Computed values

Q: What does v2-sregTM give for the (110) surface of TaPt (Pmma) (thickness t = 8.7 Å)?
A: The electron work function is 4.51 eV.